{"compound": "ZnBeSi2P4", "space_group": "I-4, no. 82", "method": "LAK", "ΔHf [eV per atom]": -0.43}
{"compound": "Sc2Sb", "space_group": "P4/nmm", "method": "r2SCAN meta-GGA", "ΔHf [eV per atom]": -0.90}
{"compound": "K2Cu(C2O4)2·4H2O", "space_group": "P21/c", "method": "r2SCAN+rVV10", "ΔHf [eV per atom]": -1.27}
{"compound": "barium copper telluride (BaCu2Te2)", "space_group": "Pnma, no. 62", "method": "HSE06+D3", "ΔHf [eV per atom]": -0.96}
{"compound": "Al2MnO4 spinel", "method": "SCAN", "ΔHf [eV per atom]": -2.96, "measured": "formation enthalpy = -2100.4 kJ/mol (cubic, 298 K)"}
{"compound": "L10 PtCr", "method": "r2SCAN meta-GGA", "ΔHf [eV per atom]": -0.48}
{"compound": "cobalt aluminum germanide (CoAlGe)", "space_group": "Pnma, no. 62", "method": "r2SCAN meta-GGA", "ΔHf [eV per atom]": -0.23}
{"compound": "Nb2FeCo3 intermetallic", "space_group": "P6_3/mmc, no. 194", "method": "r2SCAN meta-GGA", "ΔHf [eV per atom]": -0.07}
{"compound": "In2MgSe2S2", "space_group": "R-3m, no. 166", "method": "r2SCAN+rVV10", "ΔHf [eV per atom]": -0.99}
{"compound": "In3CuAs2Te2", "space_group": "P-4m2, no. 115", "method": "HSE06+D3", "ΔHf [eV per atom]": -0.30}
{"compound": "Mn2ZnGa intermetallic", "space_group": "P4/mmm, no. 123", "method": "r2SCAN meta-GGA", "ΔHf [eV per atom]": -0.19}
{"compound": "barium calcium germanide (BaCaGe)", "space_group": "Pnma, no. 62", "method": "r2SCAN meta-GGA", "ΔHf [eV per atom]": -0.72}
{"compound": "Nb2Ba2TeO10", "space_group": "Pbca, no. 61", "method": "r2SCAN meta-GGA", "ΔHf [eV per atom]": -2.69}
{"compound": "Y12Co5Bi", "space_group": "Immm", "method": "r2SCAN meta-GGA", "ΔHf [eV per atom]": -0.21}
{"compound": "cotunnite-type SrH2", "method": "r2SCAN meta-GGA", "ΔHf [eV per atom]": -0.66, "measured": "formation enthalpy = -176.6 kJ/mol"}
{"compound": "stillwellite-type SrBPO5", "method": "HSE06 hybrid DFT", "ΔHf [eV per atom]": -2.81}
{"compound": "VW3 intermetallic", "space_group": "Fm-3m, no. 225", "method": "r2SCAN meta-GGA", "ΔHf [eV per atom]": -0.09}
{"compound": "titanium vanadium gallium nitride (TiVGaN)", "space_group": "P6_3mc, no. 186", "method": "r2SCAN meta-GGA", "ΔHf [eV per atom]": -1.10}
{"compound": "MnC4N4H20Te2", "space_group": "P-1, no. 2", "method": "r2SCAN+rVV10", "ΔHf [eV per atom]": -0.25}
{"compound": "Co5Ge", "space_group": "Cmmm", "method": "r2SCAN meta-GGA", "ΔHf [eV per atom]": 0.03}
{"compound": "lanthanum nickel silicide (LaNiSi)", "space_group": "I4_1md, no. 109", "method": "r2SCAN meta-GGA", "ΔHf [eV per atom]": -0.73}
{"compound": "YRh5 intermetallic", "space_group": "P6/mmm, no. 191", "method": "r2SCAN meta-GGA", "ΔHf [eV per atom]": -0.32}
{"compound": "titanium copper oxide (Ti4CuO2)", "space_group": "Cmcm, no. 63", "method": "r2SCAN meta-GGA", "ΔHf [eV per atom]": -1.66}
{"compound": "cadmium gallium selenide (Cd3Ga2Se6)", "space_group": "R3, no. 146", "method": "r2SCAN meta-GGA", "ΔHf [eV per atom]": -0.71}
{"compound": "cubic BiLi3", "space_group": "Fm-3m, no. 225", "method": "r2SCAN meta-GGA", "ΔHf [eV per atom]": -0.62, "measured": "formation enthalpy = -224 kJ/mol (BiF3 type (D0_3), 298 K)"}
{"compound": "CuScSe2", "space_group": "Pnma", "method": "r2SCAN+rVV10", "ΔHf [eV per atom]": -1.28}
{"compound": "barium ruthenium oxide (BaRu2O6)", "space_group": "P-31m, no. 162", "method": "r2SCAN meta-GGA", "ΔHf [eV per atom]": -1.67}
{"compound": "Nb2MoRu", "space_group": "Fm-3m", "method": "r2SCAN meta-GGA", "ΔHf [eV per atom]": -0.28}
{"compound": "praseodymium iron boride (PrFe4B4)", "space_group": "P4_2/n, no. 86", "method": "r2SCAN meta-GGA", "ΔHf [eV per atom]": -0.28}
{"compound": "In2Te2Se", "space_group": "Cc, no. 9", "method": "r2SCAN+rVV10", "ΔHf [eV per atom]": -0.49}
{"compound": "In2GeTe4", "space_group": "I-4", "method": "HSEsol", "ΔHf [eV per atom]": -0.21}
{"compound": "ZnMgSeS", "space_group": "P3m1, no. 156", "method": "r2SCAN+rVV10", "ΔHf [eV per atom]": -1.22}